Calculated properties

Formula  Space group  Theory  Result
CuMoO4-III  P-1  r2SCAN meta-GGA  hole mass (at 24° from [101]) 2.2 m_e; hole mass (at 10° from [11−1]) 5.8 m_e; hole mass (at 25° from [011]) 12 m_e
monoclinic Cs4CeO4  C2/m  r²SCAN+rVV10  hole mass (at 13° from the normal to the ab plane) 1.2 m_e; hole mass (along b) 15 m_e; hole mass (at 13° from a) 28 m_e
orthorhombic ZnPdPt2O6  Cmmm  r2SCAN meta-GGA  hole mass (along c) 0.50 m_e; hole mass (along b) 11 m_e; hole mass (along a) 12 m_e
tetragonal MgZnS2  P-4m2  r2SCAN meta-GGA  hole mass (in the ab plane) 1.1 m_e; hole mass (along c) 1.3 m_e
MgPtNpO6  P-31c  r2SCAN meta-GGA  hole mass (in the ab plane) 22 m_e
monoclinic C8H16N2S4  P2_1/c  r²SCAN+rVV10  hole mass (along a) 9.6 m_e; hole mass (along b) 15 m_e
monoclinic Rb3Ag2SrF9  C2/m  r2SCAN meta-GGA  hole mass (at 8° from the normal to the bc plane) 1.5 m_e; hole mass (along b) 3.0 m_e; hole mass (at 8° from c) 9.6 m_e
orthorhombic Li2Ti2(PO4)3  Pbcn  r²SCAN+U  hole mass (along a) 12 m_e; hole mass (along c) 14 m_e; hole mass (along b) 49 m_e
trigonal Eu2SeBr2  P-3m1  r²SCAN+rVV10  hole mass (in the ab plane) 5.2 m_e
BaSnO3  R-3  r2SCAN meta-GGA  hole mass (in the ab plane) 3.7 m_e; hole mass (along c) 2.4 m_e
orthorhombic SrAsF5  Pbcm  r2SCAN meta-GGA  hole mass (along c) 1.6 m_e; hole mass (along b) 5.3 m_e; hole mass (along a) 6.8 m_e
C11H18N6  P-1  r²SCAN+rVV10  hole mass (at 6° from a) 2.1 m_e; hole mass (along b) 5.6 m_e
SrGeOS  Pbcm  r2SCAN meta-GGA  hole mass (along c) 2.1 m_e; hole mass (along b) 2.2 m_e; hole mass (along a) 2.2 m_e
monoclinic RbTlIn2Br4  P2/m  r²SCAN+rVV10  hole mass (at 12° from a) 0.39 m_e; hole mass (across that direction) 0.40 m_e
monoclinic Ca2AgScTe4  P2/m  r²SCAN+rVV10  hole mass (along b) 0.22 m_e; hole mass (at 8° from [101]) 0.73 m_e; hole mass (at 7° from [10−1]) 2.0 m_e
tetragonal Li2LaPuO2Se2  P4mm  r2SCAN meta-GGA  hole mass (in the ab plane) 10 m_e
tetragonal Cs2CdBr2F2  I4/mmm  r²SCAN+rVV10  hole mass (in the ab plane) 1.5 m_e; hole mass (along c) 6.8 m_e
monoclinic SrCa5Br12  C2/m  r²SCAN+rVV10  hole mass (normal to the ab plane) 0.59 m_e; hole mass (along a) 2.3 m_e; hole mass (along b) 2.3 m_e
triclinic NiMn3Cr2(PO4)6  P1  r²SCAN+U  hole mass (at 5° from [11−1]) 2.0 m_e; hole mass (at 7° from [1−1−1]) 3.9 m_e; hole mass (at 8° from [1−11]) 6.0 m_e
rhombohedral Rb3K5H8  R-3m  r2SCAN meta-GGA  hole mass (in the ab plane) 1.9 m_e; hole mass (along c) 1.8 m_e
TlTiVCl6  C2/c  r²SCAN+U+rVV10  hole mass (at 5° from [101]) 11 m_e; hole mass (at 29° from a) 32 m_e
trigonal HfVI6  P-31m  r²SCAN+U+rVV10  hole mass (in the ab plane) 10 m_e; hole mass (along c) 6.6 m_e
monoclinic Ba2CaB2S6  C2/m  r2SCAN meta-GGA  hole mass (along b) 0.47 m_e; hole mass (at 7° from a) 0.84 m_e; hole mass (at 7° from the normal to the ab plane) 22 m_e
hexagonal Ca6MnN5  P6_3/mcm  r2SCAN meta-GGA  hole mass (in the ab plane) 44 m_e; hole mass (along c) 18 m_e
RbGaTe2  I4/mcm  r²SCAN+rVV10  hole mass (in the ab plane) 0.69 m_e; hole mass (along c) 0.87 m_e
monoclinic Cu2O(SeO3)  P2_1/c  r2SCAN meta-GGA  hole mass (at 6° from a) 8.6 m_e; hole mass (at 6° from the normal to the ab plane) 21 m_e; hole mass (along b) 33 m_e
hexagonal BaEu6H2Si3B6O26  P6mm  r2SCAN meta-GGA  hole mass (in the ab plane) 15 m_e; hole mass (along c) 4.7 m_e
monoclinic Cs3LaPm2Te6  C2/m  r²SCAN+rVV10  hole mass (along a) 0.47 m_e; hole mass (along b) 0.47 m_e; hole mass (normal to the ab plane) 2.7 m_e
CsRb2GdF6  C2/m  r2SCAN meta-GGA  hole mass (at 8° from the normal to the bc plane) 13 m_e; hole mass (at 8° from c) 26 m_e; hole mass (along b) 28 m_e
tetragonal FrK3H4  I4/mmm  r²SCAN+rVV10  hole mass (in the ab plane) 0.78 m_e; hole mass (along c) 2.1 m_e
triclinic C34H26  P-1  r²SCAN+rVV10  hole mass (at 14° from [110]) 2.8 m_e; hole mass (at 26° from [1−10]) 5.5 m_e; hole mass (at 11° from [01−1]) 21 m_e
monoclinic Rb3NpGe2O8  C2/m  r2SCAN meta-GGA  hole mass (along b) 2.6 m_e; hole mass (along a) 14 m_e